Computed values

Within transition-state theory on rev-vdW-DF2//r2SCAN+rVV10, trimethylindium adsorbed on a full inhibitor layer of aniline (bound by aniline + OH* → C6H6N* + H2O; 4.2 per nm²) on amorphous HfO2 with 6.7 OH per nm² (1.19 nm² cell) (remark: not checked against measurements; one patch of a glass that a learned potential made; with estimated vibrations) is found to have an Arrhenius E<sub>a</sub> for molecular desorption at 250 °C of 0.42 eV, a log10(k<sub>des</sub>/s⁻¹) for molecular desorption at 150 °C of 11.3, a log10(k<sub>des</sub>/s⁻¹) for molecular desorption at 250 °C of 12.3 and a log10(k<sub>des</sub>/s⁻¹) for molecular desorption at 350 °C of 12.9.